Calculated properties

Task: estimate the harmonic transition-state theory on rev-vdW-DF2 result for *BH<sub>3</sub> → *BH<sub>2</sub> + *H on Mo(110) predosed with oxygen to 10.7 atoms nm⁻² (slab area 1.12 × 10⁻¹⁴ cm² per cell) (remark: this method missed its lab check on clean surfaces' barriers; the layer has a lower arrangement that the search missed; the barrier may be far too high, as the path may not begin at the reactant's lowest pose; the layer rearranges into a higher form than its reference, and a lower one may exist; the barrier may be too low, as DFT didn't follow the whole path; any barrier to entering the layer is left out).
Answer: common logarithm of the reaction probability per surface collision from the gas phase at 300 °C, layer blocking not included 0.0

Q: What does harmonic transition-state theory on RPBE//rev-vdW-DF2 give for the reaction Ru(EtCp)2* → Ru(EtCp)* + (EtCp)* on Ru(0001) precovered with 3.8 NH per nm² (slab area 1.59 × 10⁻¹⁴ cm² per cell) (remark: a lower path, on which other bonds change too, may exist; the path may rise further; only an estimate, as no saddle converged; may be too fast, as any rise to the separated fragments isn't counted)?
A: The common logarithm of the reaction probability per surface collision from the gas phase at 300 °C, layer blocking not included is -32.8.